transition state of the gas-phase oxidative addition TaHCp2 + N2H4 → TaH(NH2)2Cp2, triplet path, step 2 of 2 by ωB97X-D3(BJ) => length of the N-N bond cleaved in the reaction 1.72 Å, Mayer BO for the N-N bond that undergoes cleavage 0.58, r(Ta–N) for the shorter of the bonds formed in the reaction 2.16 Å, Ta–N bond order (Mayer) for the shorter of the bonds formed in the reaction 0.68, Ta–N bond length (longer bond formed by the reaction) 2.23 Å, Mayer BO of the longer Ta-N bond created by the reaction 0.60
vacancy-compensated Sr-doped Pca2₁ Hf0.5Zr0.5O2, Sr on 3.12% of cation sites and vacancies on 1.56% of O sites, (001) film at 0% biaxial strain, one quasi-random Zr16Hf15SrO63 cell, uniform polarization reversal with the polar and spacer layers swapping roles by r²SCAN+rVV10 => mean anion shift relative to the cation sublattice 0.536 Å, path-averaged Z* per anion -1.96 e